Relaxed structures from a DFT study of Ca on Zn's site at the intrinsic stacking fault on (111) in ZnS (F-43m)

They can include metastable forms and reference structures, such as a clean host or a free molecule. Learned potentials proposed many of the starting structures, and made any amorphous part.

A guest at one site (CaS96Zn95), relaxed in r2SCAN:
192
Lattice="11.4345 -6.6017 0 0 13.2034 0 0 0 24.9151" pbc="T T T"
S 5.716 -3.301 2.317
S 9.533 -3.304 2.326
S 0 0 2.325
S 3.811 0 2.325
S 7.622 0.001 2.317
S 1.906 3.3 2.325
S 5.713 3.298 2.326
S 9.53 3.301 2.317
S 0 6.6 2.317
S 3.812 6.6 2.317
S 7.624 6.603 2.317
S 1.906 9.908 2.326
Zn 7.621 -4.4 3.089
Zn 1.906 -1.095 3.106
Zn 5.719 -1.101 3.094
Zn 9.526 -1.1 3.089
Zn 0.005 2.198 3.106
Zn 3.807 2.198 3.106
Zn 7.625 2.202 3.089
Zn 1.906 5.503 3.094
Zn 5.72 5.502 3.089
Zn 9.527 5.5 3.094
Zn 0.001 8.8 3.089
Zn 3.811 8.8 3.089
S 7.617 -4.395 5.419
S 1.906 -1.094 5.44
S 5.716 -1.1 5.426
S 9.52 -1.098 5.419
S 0.006 2.197 5.44
S 3.806 2.197 5.44
S 7.63 2.207 5.419
S 1.906 5.5 5.426
S 5.726 5.504 5.419
S 9.53 5.502 5.426
S 0.002 8.794 5.419
S 3.81 8.794 5.419
Zn 9.519 -5.496 6.188
Zn 7.621 -2.199 6.207
Zn 11.425 -2.195 6.188
Zn 1.906 1.1 6.246
Zn 5.728 1.106 6.188
Zn 9.529 1.1 6.199
Zn 3.822 4.407 6.188
Zn 7.626 4.403 6.207
Zn 1.906 7.699 6.207
Zn 5.717 7.702 6.199
Zn 0 10.991 6.188
Zn 3.812 10.991 6.188
S 9.504 -5.488 8.515
S 7.62 -2.199 8.54
S 11.41 -2.185 8.515
S 5.743 1.114 8.515
S 9.529 1.1 8.529
S 3.836 4.416 8.515
S 7.626 4.403 8.54
S 1.906 7.699 8.54
S 5.718 7.702 8.529
S -0.001 10.974 8.515
S 3.813 10.974 8.515
S 1.906 1.1 8.602
Zn 9.525 -3.298 9.326
Zn 3.867 -0.032 9.267
Zn 7.632 0 9.322
Zn 11.43 0.007 9.322
Zn 5.722 3.303 9.327
Zn 9.525 3.294 9.322
Zn 1.906 3.364 9.267
Zn 3.816 6.609 9.322
Zn 7.615 6.602 9.322
Zn 11.379 6.57 9.267
Zn 1.906 9.898 9.326
Zn 5.721 9.895 9.322
S 4.069 -0.149 11.568
S 1.906 3.599 11.568
S 11.177 6.453 11.568
S 9.543 -3.309 11.669
S 7.679 -0.02 11.659
S 11.424 0.058 11.659
S 5.703 3.293 11.669
S 9.484 3.263 11.659
S 7.568 6.582 11.659
S 3.822 6.66 11.659
S 1.906 9.919 11.669
S 5.762 9.865 11.659
Ca 1.906 1.101 12.364
Zn 7.636 -2.208 12.452
Zn 11.401 -2.122 12.456
Zn 5.802 1.09 12.456
Zn 9.529 1.1 12.473
Zn 11.383 4.333 12.456
Zn 7.611 4.394 12.452
Zn 3.846 4.48 12.456
Zn 1.906 7.716 12.452
Zn 5.717 7.702 12.473
Zn 9.444 7.692 12.456
Zn 3.863 10.934 12.456
S 3.816 -2.203 14.794
S 7.625 -2.202 14.791
S 5.722 1.097 14.794
S 9.529 1.1 14.806
S 0 4.406 14.794
S 3.811 4.406 14.794
S 7.621 4.4 14.791
S 11.43 4.399 14.794
S 1.906 7.704 14.791
S 5.717 7.702 14.806
S 9.524 7.699 14.794
S 1.906 1.1 15.011
Zn 5.722 -3.301 15.58
Zn 9.529 -3.301 15.573
Zn 3.838 -0.015 15.626
Zn 7.625 -0.004 15.58
Zn 1.906 3.331 15.626
Zn 5.717 3.301 15.573
Zn 9.525 3.301 15.58
Zn 0.003 6.605 15.58
Zn 3.809 6.605 15.58
Zn 7.621 6.598 15.58
Zn 11.408 6.586 15.626
Zn 1.906 9.903 15.573
S 5.723 -3.302 17.912
S 9.532 -3.303 17.906
S 7.627 -0.005 17.912
S 5.714 3.299 17.906
S 9.523 3.3 17.912
S 0.002 6.607 17.912
S 3.809 6.607 17.912
S 7.619 6.597 17.912
S 1.906 9.906 17.906
S 3.832 -0.012 17.952
S 1.906 3.324 17.952
S 11.415 6.59 17.952
Zn 7.628 -4.405 18.685
Zn 1.906 -1.1 18.695
Zn 5.735 -1.11 18.71
Zn 9.534 -1.102 18.685
Zn 0 2.2 18.695
Zn 3.811 2.2 18.695
Zn 7.618 2.197 18.685
Zn 1.906 5.521 18.71
Zn 5.712 5.499 18.685
Zn 9.512 5.491 18.71
Zn -0.001 8.808 18.685
Zn 3.813 8.808 18.685
S 7.625 -4.403 21.018
S 1.906 -1.102 21.028
S 5.725 -1.105 21.037
S 9.532 -1.102 21.018
S -0.001 2.201 21.028
S 3.812 2.201 21.028
S 7.62 2.198 21.018
S 1.906 5.511 21.037
S 5.714 5.5 21.018
S 9.52 5.496 21.037
S -0.001 8.805 21.018
S 3.812 8.805 21.018
Zn 9.529 -5.503 21.8
Zn 3.812 -2.2 21.8
Zn 7.632 -2.206 21.802
Zn 1.906 1.1 21.8
Zn 5.717 1.099 21.8
Zn 9.529 1.1 21.791
Zn 0.001 4.402 21.8
Zn 3.811 4.402 21.8
Zn 7.614 4.396 21.802
Zn 1.906 7.712 21.802
Zn 5.717 7.702 21.791
Zn -0.001 11.003 21.8
S 9.529 -5.502 24.132
S 3.812 -2.2 24.132
S 7.628 -2.204 24.133
S 1.906 1.1 24.133
S 5.717 1.099 24.132
S 9.529 1.1 24.124
S 0.001 4.401 24.132
S 3.811 4.401 24.132
S 7.618 4.398 24.133
S 1.906 7.708 24.133
S 5.717 7.702 24.124
S 0 11.003 24.132
Zn 5.718 -3.302 24.9
Zn 9.533 -3.303 24.909
Zn 0 0 24.908
Zn 3.811 0 24.908
Zn 7.624 -0.001 24.9
Zn 1.906 3.3 24.908
Zn 5.713 3.298 24.909
Zn 9.528 3.3 24.9
Zn 0 6.603 24.9
Zn 3.811 6.603 24.9
Zn 7.622 6.601 24.9
Zn 1.906 9.907 24.909

A guest at one site (CaS96Zn95), relaxed in r2SCAN:
192
Lattice="11.4345 -6.6017 0 0 13.2034 0 0 0 24.9151" pbc="T T T"
S 5.701 -3.291 2.304
S 9.528 -3.303 2.31
S 0 0 2.315
S 3.811 0.002 2.31
S 7.623 0 2.324
S 1.907 3.299 2.31
S 5.735 3.311 2.304
S 9.531 3.301 2.31
S 0 6.582 2.304
S 3.812 6.602 2.324
S 7.625 6.604 2.31
S 1.904 9.903 2.311
Zn 7.606 -4.391 3.059
Zn 1.907 -1.101 3.088
Zn 5.713 -1.096 3.096
Zn 9.528 -1.107 3.096
Zn 0 2.201 3.088
Zn 3.829 2.21 3.059
Zn 7.63 2.203 3.096
Zn 1.908 5.495 3.096
Zn 5.723 5.506 3.096
Zn 9.528 5.501 3.088
Zn 0 8.782 3.059
Zn 3.805 8.804 3.096
S 7.583 -4.378 5.381
S 1.901 -1.098 5.423
S 5.705 -1.091 5.43
S 9.528 -1.116 5.43
S 0 2.195 5.423
S 3.853 2.224 5.381
S 7.638 2.207 5.43
S 1.908 5.486 5.43
S 5.73 5.511 5.43
S 9.534 5.504 5.423
S 0 8.755 5.381
S 3.798 8.809 5.43
Zn 9.483 -5.475 6.14
Zn 1.953 1.127 6.14
Zn 0.001 10.949 6.14
Zn 3.804 -2.196 6.215
Zn 7.609 -2.195 6.202
Zn 5.73 1.11 6.202
Zn 9.532 1.085 6.202
Zn 0.001 4.391 6.215
Zn 3.826 4.406 6.202
Zn 7.632 4.406 6.215
Zn 1.904 7.687 6.202
Zn 5.706 7.711 6.202
S 9.302 -5.37 8.444
S 2.134 1.232 8.444
S 0 10.74 8.444
S 7.579 -2.169 8.537
S 9.524 1.046 8.537
S 5.767 1.123 8.537
S 3.856 4.433 8.537
S 1.912 7.648 8.537
S 5.668 7.724 8.537
S 3.797 -2.192 8.554
S 0.001 4.384 8.554
S 7.638 4.409 8.554
Zn 5.703 -3.292 9.334
Zn 9.478 -3.243 9.327
Ca 0.001 0 9.338
Zn 3.888 0.015 9.327
Zn 7.624 0 9.341
Zn 9.504 3.227 9.327
Zn 5.733 3.309 9.334
Zn 1.957 3.359 9.327
Zn 0.001 6.584 9.334
Zn 3.812 6.601 9.341
Zn 7.548 6.617 9.327
Zn 1.931 9.829 9.327
S 5.716 -3.3 11.673
S 9.526 -3.301 11.671
S 3.814 0.003 11.671
S 7.623 0 11.676
S 1.91 3.301 11.671
S 5.72 3.302 11.673
S 9.531 3.298 11.671
S 0.001 6.599 11.673
S 3.812 6.602 11.676
S 7.622 6.605 11.671
S 1.904 9.899 11.671
S 0 0 11.958
Zn 9.49 -5.479 12.527
Zn 3.81 -2.2 12.459
Zn 7.622 -2.199 12.46
Zn 1.945 1.122 12.527
Zn 5.72 1.101 12.46
Zn 9.529 1.098 12.46
Zn 0 4.399 12.459
Zn 3.814 4.403 12.46
Zn 7.625 4.402 12.459
Zn 1.907 7.699 12.46
Zn 5.716 7.702 12.46
Zn 0.001 10.958 12.527
S 3.81 -2.199 14.798
S 7.621 -2.199 14.796
S 5.721 1.101 14.796
S 9.528 1.097 14.796
S 0 4.398 14.798
S 3.814 4.403 14.796
S 7.625 4.402 14.798
S 1.907 7.699 14.796
S 5.714 7.703 14.796
S 9.507 -5.489 14.853
S 1.928 1.113 14.853
S 0 10.977 14.853
Zn 5.716 -3.3 15.574
Zn 9.525 -3.285 15.596
Zn 0 0 15.569
Zn 3.828 -0.005 15.596
Zn 7.623 0 15.575
Zn 1.91 3.317 15.596
Zn 5.719 3.301 15.574
Zn 9.517 3.289 15.596
Zn 0 6.6 15.574
Zn 3.812 6.602 15.575
Zn 7.607 6.597 15.596
Zn 1.918 9.891 15.596
S 5.72 -3.302 17.907
S 9.529 -3.294 17.923
S 0 0 17.909
S 3.818 -0.004 17.923
S 7.623 0 17.907
S 1.906 3.308 17.923
S 5.715 3.299 17.907
S 9.523 3.297 17.923
S 0 6.604 17.907
S 3.812 6.602 17.907
S 7.617 6.598 17.923
S 1.912 9.899 17.923
Zn 7.623 -4.401 18.688
Zn 1.904 -1.099 18.685
Zn 5.724 -1.105 18.689
Zn 9.529 -1.093 18.689
Zn 0 2.198 18.685
Zn 3.812 2.2 18.688
Zn 7.617 2.197 18.689
Zn 1.905 5.509 18.689
Zn 5.711 5.497 18.689
Zn 9.531 5.502 18.685
Zn 0 8.802 18.688
Zn 3.818 8.799 18.689
S 7.623 -4.401 21.02
S 1.905 -1.1 21.017
S 5.72 -1.102 21.02
S 9.529 -1.098 21.02
S 0 2.199 21.017
S 3.812 2.201 21.02
S 7.621 2.199 21.02
S 1.906 5.504 21.02
S 5.715 5.5 21.02
S 9.53 5.502 21.017
S 0 8.802 21.02
S 3.814 8.8 21.02
Zn 9.529 -5.502 21.791
Zn 3.811 -2.2 21.786
Zn 7.625 -2.201 21.795
Zn 1.906 1.1 21.791
Zn 5.717 1.099 21.795
Zn 9.528 1.102 21.795
Zn 0 4.4 21.786
Zn 3.81 4.401 21.795
Zn 7.624 4.401 21.786
Zn 1.907 7.703 21.795
Zn 5.718 7.7 21.795
Zn 0 11.003 21.792
S 9.53 -5.502 24.123
S 3.808 -2.199 24.116
S 7.623 -2.2 24.126
S 1.906 1.1 24.123
S 5.719 1.1 24.126
S 9.528 1.099 24.126
S 0 4.397 24.116
S 3.812 4.402 24.126
S 7.627 4.403 24.116
S 1.907 7.701 24.126
S 5.716 7.702 24.126
S 0 11.003 24.123
Zn 5.712 -3.298 24.89
Zn 9.53 -3.301 24.895
Zn 0 0 24.898
Zn 3.811 -0.001 24.895
Zn 7.623 0 24.906
Zn 1.905 3.301 24.895
Zn 5.723 3.304 24.89
Zn 9.529 3.302 24.895
Zn 0 6.595 24.89
Zn 3.812 6.602 24.906
Zn 7.624 6.601 24.895
Zn 1.906 9.903 24.895

A guest at one site (CaS96Zn95), relaxed in r2SCAN:
192
Lattice="11.4345 -6.6017 0 0 13.2034 0 0 0 24.9151" pbc="T T T"
Zn 5.727 -3.306 -0.001
Zn 9.53 -3.3 -0.002
Zn 3.812 -0.001 -0.002
Zn 1.906 3.301 -0.002
Zn 5.709 3.295 -0.001
Zn 9.528 3.301 -0.002
Zn 0.001 6.612 -0.001
Zn 7.624 6.6 -0.002
Zn 1.907 9.903 -0.002
S 5.724 -3.304 2.33
S 9.531 -3.301 2.33
S 0.001 0 2.33
S 3.811 -0.001 2.33
S 7.624 0 2.319
S 1.905 3.3 2.33
S 5.712 3.297 2.33
S 9.529 3.302 2.33
S 0.001 6.608 2.33
S 3.812 6.602 2.319
S 7.624 6.601 2.33
S 1.907 9.903 2.33
Zn 7.628 -4.404 3.108
Zn 1.906 -1.1 3.106
Zn 5.72 -1.101 3.096
Zn 9.529 -1.099 3.096
Zn 0.001 2.199 3.106
Zn 3.808 2.198 3.108
Zn 7.622 2.199 3.096
Zn 1.907 5.503 3.096
Zn 5.716 5.501 3.096
Zn 9.53 5.502 3.106
Zn 0.001 8.807 3.108
Zn 3.814 8.801 3.096
S 7.629 -4.404 5.439
S 1.905 -1.1 5.439
S 5.719 -1.099 5.427
S 9.528 -1.1 5.427
S 0.001 2.199 5.439
S 3.807 2.197 5.439
S 7.624 2.199 5.427
S 1.908 5.502 5.427
S 5.717 5.502 5.427
S 9.531 5.502 5.439
S 0.001 8.808 5.439
S 3.812 8.801 5.427
Zn 9.534 -5.504 6.222
Zn 3.815 -2.203 6.198
Zn 7.622 -2.2 6.203
Zn 1.902 1.098 6.222
Zn 5.719 1.101 6.203
Zn 9.53 1.099 6.203
Zn 0.001 4.404 6.198
Zn 3.813 4.401 6.203
Zn 7.621 4.399 6.198
Zn 1.906 7.7 6.203
Zn 5.717 7.703 6.203
Zn 0.001 11.007 6.222
S 3.818 -2.204 8.528
S 7.619 -2.199 8.533
S 5.722 1.103 8.533
S 9.53 1.095 8.533
S 0.001 4.407 8.528
S 3.817 4.403 8.533
S 7.618 4.398 8.528
S 1.906 7.697 8.533
S 5.714 7.705 8.533
S 9.534 -5.504 8.557
S 1.902 1.098 8.557
S 0.001 11.008 8.557
Zn 5.719 -3.302 9.323
Zn 9.529 -3.289 9.304
Zn 3.823 -0.006 9.304
Zn 7.624 0 9.317
Zn 1.907 3.313 9.304
Zn 5.717 3.3 9.323
Zn 9.519 3.294 9.304
Zn 0.001 6.603 9.323
Zn 3.812 6.601 9.317
Zn 7.613 6.596 9.304
Zn 1.916 9.896 9.304
Zn 0.001 0 9.364
S 9.529 -3.271 11.635
S 3.838 -0.015 11.635
S 1.906 3.331 11.635
S 9.503 3.285 11.635
S 7.597 6.587 11.635
S 1.932 9.887 11.635
S 5.723 -3.304 11.66
S 0.001 0 11.725
S 7.623 0 11.65
S 5.712 3.298 11.66
S 0 6.608 11.66
S 3.812 6.601 11.65
Zn 9.473 -5.47 12.388
Zn 3.818 -2.204 12.446
Zn 7.621 -2.193 12.445
Zn 1.962 1.133 12.388
Zn 5.725 1.099 12.445
Zn 9.524 1.094 12.445
Zn 0 4.408 12.446
Zn 3.815 4.408 12.445
Zn 7.617 4.397 12.446
Zn 1.911 7.696 12.445
Zn 5.71 7.7 12.445
Zn 0 10.938 12.388
S 9.269 -5.352 14.689
S 2.165 1.25 14.689
S 0 10.703 14.689
S 3.801 -2.195 14.787
S 7.581 -2.163 14.782
S 9.518 1.045 14.782
S 5.771 1.118 14.782
S 0 4.389 14.787
S 3.854 4.438 14.782
S 7.634 4.407 14.787
S 1.917 7.646 14.782
S 5.664 7.72 14.782
Ca 0 0 15.473
Zn 5.707 -3.295 15.569
Zn 9.483 -3.231 15.573
Zn 3.896 0.005 15.573
Zn 7.623 0 15.591
Zn 9.491 3.226 15.573
Zn 5.728 3.307 15.569
Zn 1.952 3.371 15.573
Zn 0 6.59 15.569
Zn 3.812 6.602 15.591
Zn 7.539 6.606 15.573
Zn 1.944 9.827 15.573
S 5.719 -3.302 17.904
S 9.532 -3.295 17.907
S 3.815 -0.006 17.907
S 7.623 0 17.92
S 1.903 3.306 17.908
S 5.716 3.3 17.904
S 9.523 3.3 17.908
S 0 6.603 17.904
S 3.812 6.602 17.92
S 7.62 6.596 17.908
S 1.912 9.902 17.908
S 0 0 18.122
Zn 7.625 -4.403 18.681
Zn 1.931 -1.115 18.742
Zn 5.719 -1.105 18.693
Zn 9.532 -1.097 18.693
Zn 0 2.229 18.742
Zn 3.81 2.199 18.681
Zn 7.619 2.201 18.693
Zn 1.903 5.505 18.693
Zn 5.716 5.497 18.693
Zn 9.504 5.487 18.742
Zn 0 8.805 18.681
Zn 3.816 8.803 18.693
S 7.627 -4.403 21.016
S 5.721 -1.105 21.025
S 9.531 -1.095 21.025
S 3.809 2.198 21.016
S 7.618 2.199 21.025
S 1.904 5.507 21.025
S 5.714 5.497 21.025
S 0 8.806 21.016
S 3.818 8.801 21.025
S 1.926 -1.112 21.067
S 0 2.223 21.067
S 9.509 5.49 21.067
Zn 9.528 -5.501 21.808
Zn 3.83 -2.211 21.823
Zn 7.629 -2.204 21.797
Zn 1.907 1.101 21.808
Zn 5.712 1.097 21.797
Zn 9.529 1.106 21.797
Zn 0 4.421 21.823
Zn 3.806 4.398 21.797
Zn 7.606 4.391 21.823
Zn 1.907 7.708 21.797
Zn 5.723 7.698 21.797
Zn 0 11.002 21.808
S 9.528 -5.501 24.141
S 7.627 -2.202 24.13
S 1.907 1.101 24.141
S 5.715 1.098 24.13
S 9.529 1.104 24.13
S 3.809 4.399 24.13
S 1.907 7.706 24.13
S 5.721 7.7 24.13
S 0.001 11.001 24.141
S 3.82 -2.206 24.151
S 0.001 4.411 24.151
S 7.615 4.396 24.151
Zn 0.001 0 24.913
Zn 7.624 0 24.901
Zn 3.812 6.602 24.901

A guest at one site (CaS96Zn95), relaxed in r2SCAN:
192
Lattice="11.4345 -6.6017 0 0 13.2034 0 0 0 24.9151" pbc="T T T"
S 9.488 -3.277 2.268
S 0.005 0.003 2.31
S 3.807 0.003 2.31
S 7.611 0.01 2.317
S 11.433 -0.015 2.317
S 1.906 3.296 2.31
S 5.759 3.325 2.268
S 9.543 3.307 2.317
S 3.814 6.587 2.317
S 7.635 6.612 2.317
S 1.906 9.856 2.268
S 5.703 9.909 2.317
Zn 11.387 -4.373 3.027
Zn 3.859 2.228 3.027
Zn 1.906 12.049 3.027
Zn 7.612 -4.391 3.091
Zn 5.71 -1.095 3.1
Zn 9.515 -1.094 3.091
Zn 7.635 2.21 3.091
Zn 1.906 5.493 3.1
Zn 5.731 5.507 3.091
Zn 9.537 5.506 3.1
Zn 0.003 8.788 3.091
Zn 3.809 8.788 3.091
S 11.206 -4.268 5.331
S 4.041 2.333 5.331
S 1.906 11.839 5.331
S 5.706 -1.093 5.438
S 9.487 -1.069 5.426
S 11.429 2.149 5.426
S 7.671 2.222 5.426
S 1.906 5.489 5.438
S 5.759 5.533 5.426
S 9.54 5.509 5.438
S 3.818 8.751 5.426
S 7.575 8.824 5.426
Zn 7.61 -2.193 6.218
Zn 11.389 -2.14 6.21
Ca 1.906 1.101 6.216
Zn 5.792 1.11 6.21
Zn 9.529 1.101 6.225
Zn 11.406 4.332 6.21
Zn 7.636 4.409 6.218
Zn 3.857 4.462 6.21
Zn 1.906 7.688 6.218
Zn 5.717 7.703 6.225
Zn 9.454 7.712 6.21
Zn 3.841 10.934 6.21
S 3.815 -2.199 8.55
S 7.624 -2.2 8.553
S 5.718 1.098 8.55
S 9.529 1.101 8.557
S 0.002 4.404 8.55
S 3.81 4.404 8.55
S 7.623 4.401 8.553
S 11.432 4.402 8.55
S 1.906 7.703 8.553
S 5.717 7.702 8.557
S 9.528 7.7 8.55
S 1.906 1.101 8.837
Zn 5.718 -3.301 9.338
Zn 9.531 -3.301 9.336
Zn 7.625 0 9.338
Zn 5.716 3.3 9.336
Zn 9.528 3.3 9.338
Zn 0 6.604 9.338
Zn 3.812 6.604 9.338
Zn 7.622 6.602 9.339
Zn 1.906 9.905 9.336
Zn 3.849 -0.021 9.407
Zn 1.906 3.345 9.407
Zn 11.397 6.581 9.407
S 5.719 -3.302 11.676
S 9.53 -3.301 11.676
S 3.834 -0.013 11.731
S 7.626 0 11.676
S 1.906 3.327 11.731
S 5.716 3.3 11.676
S 9.527 3.299 11.676
S 0 6.605 11.676
S 3.812 6.605 11.676
S 7.62 6.601 11.676
S 11.412 6.589 11.731
S 1.906 9.905 11.676
Zn 7.624 -2.201 12.458
Zn 11.422 -2.189 12.48
Zn 1.906 1.101 12.452
Zn 5.734 1.106 12.48
Zn 9.529 1.101 12.458
Zn 3.825 4.413 12.48
Zn 7.622 4.401 12.458
Zn 11.431 4.385 12.48
Zn 1.906 7.704 12.458
Zn 5.717 7.702 12.458
Zn 9.512 7.708 12.48
Zn 3.815 10.986 12.48
S 9.523 -5.497 14.811
S 7.621 -2.199 14.795
S 11.428 -2.198 14.811
S 1.906 1.101 14.796
S 5.723 1.105 14.811
S 9.529 1.101 14.794
S 3.818 4.404 14.811
S 7.625 4.402 14.795
S 1.906 7.701 14.795
S 5.717 7.702 14.794
S 0.001 10.996 14.811
S 3.811 10.996 14.811
Zn 5.72 -3.304 15.576
Zn 9.523 -3.297 15.584
Zn 0.001 0.001 15.571
Zn 3.811 0.001 15.571
Zn 7.627 -0.001 15.577
Zn 1.906 3.3 15.571
Zn 5.723 3.305 15.584
Zn 9.526 3.298 15.576
Zn -0.001 6.606 15.576
Zn 3.813 6.606 15.576
Zn 7.619 6.601 15.577
Zn 1.906 9.896 15.584
S 5.719 -3.302 17.907
S 9.527 -3.3 17.913
S 0.001 0.001 17.902
S 3.811 0.001 17.902
S 7.625 0 17.907
S 1.906 3.3 17.903
S 5.719 3.302 17.913
S 9.527 3.3 17.907
S -0.001 6.604 17.907
S 3.812 6.604 17.907
S 7.621 6.602 17.907
S 1.906 9.901 17.913
Zn 1.906 -1.099 18.678
Zn 5.716 -1.099 18.673
Zn 9.53 -1.098 18.684
Zn 0.001 2.2 18.678
Zn 3.811 2.2 18.678
Zn 7.624 2.199 18.684
Zn 11.433 2.201 18.684
Zn 1.906 5.5 18.673
Zn 5.716 5.503 18.684
Zn 9.53 5.502 18.673
Zn 3.813 8.803 18.684
Zn 7.622 8.801 18.684
S 7.621 -4.401 21.015
S 1.906 -1.099 21.01
S 5.714 -1.098 21.003
S 9.528 -1.098 21.015
S 0.001 2.201 21.01
S 3.811 2.201 21.01
S 7.625 2.201 21.015
S 1.906 5.497 21.003
S 5.718 5.503 21.015
S 9.533 5.504 21.003
S -0.001 8.801 21.015
S 3.813 8.801 21.015
Zn 9.53 -5.502 21.782
Zn 3.812 -2.199 21.782
Zn 7.617 -2.197 21.778
Zn 1.906 1.101 21.786
Zn 5.717 1.1 21.782
Zn 9.529 1.101 21.794
Zn 0.001 4.401 21.782
Zn 3.811 4.401 21.782
Zn 7.63 4.405 21.778
Zn 1.906 7.695 21.778
Zn 5.717 7.702 21.795
Zn 0 11.004 21.782
S 9.53 -5.499 24.113
S 3.809 -2.2 24.113
S 7.606 -2.19 24.107
S 1.906 1.101 24.118
S 5.716 1.103 24.113
S 9.529 1.101 24.128
S -0.001 4.399 24.113
S 3.813 4.399 24.113
S 7.641 4.412 24.107
S 1.906 7.682 24.107
S 5.717 7.702 24.128
S 0.003 11.003 24.113
Zn 5.711 -3.298 24.899
Zn 9.512 -3.29 24.861
Zn 0 0 24.891
Zn 3.812 0 24.891
Zn 7.618 0.005 24.898
Zn 11.433 -0.006 24.899
Zn 1.906 3.302 24.891
Zn 5.735 3.311 24.861
Zn 9.535 3.303 24.898
Zn 3.813 6.595 24.898
Zn 7.628 6.607 24.898
Zn 1.906 9.883 24.861
